DFT results

| formula | space group | system | functional | result | lab value |
|---|---|---|---|---|---|
| LiHgSBr | P3m1 | - | DFT (PBEsol) | harmonic mean of the directional hole effective masses 0.148 m_0; Hill shear modulus 10.37 GPa; Hill Young's modulus E_H 28.39 GPa; second-order elastic constant C11 64.75 GPa; second-order elastic constant C12 41.06 GPa | - |
| CdSiN₂ | I-42d, #122 | 20 GPa | HISS+SOC | calculated band gap E_g 4.36 eV | - |
| tin monosulfide | Cmc2₁, #36 | (001) plane strained biaxially by -4.5%, remaining dimensions unchanged | r2SCAN+rVV10 | calculated band gap E_g 0.73 eV | unstrained SnS (Pnma): band gap 1.07 eV |
| Zr₃NiO | Cmcm, #63 | biaxially strained by +0.75% in the (010) plane | r2SCAN meta-GGA | lattice constant a 3.360 Å; b lattice parameter 10.88 Å; c 8.852 Å; ρ_calc 7.151 g/cm3; average distance from each atom to its closest neighbor 2.372 Å; d_min(O–first shell) 2.292 Å | - |
| rock-salt NaCl | Fm-3m | +2.4% biaxial strain in the (110) plane | r2SCAN meta-GGA | energy relative to the unstrained structure 3.265 meV atom⁻¹; mean in-plane stress (negative in compression) 1.271 GPa | - |
| ZrTaN₂ | P-3m1, #164 | - | optB88-vdW | average DOS within approximately ±0.2 eV of the Fermi level 0.412 states/eV per atom; avg. Fermi velocity v_F 4.865 10⁵ m/s | - |
| SrIrRh | Imma, #74 | - | HSE06 hybrid DFT | formation energy per atom -0.29 eV per atom | - |
| Y₂Ag₂Ga | Cmmm, #65 | at the lattice parameters of Y₂Cu₂Ga | r2SCAN meta-GGA | average distance from each atom to its closest neighbor 2.710 Å; mean distance between the silver site and the 9 closest atoms 2.863 Å | - |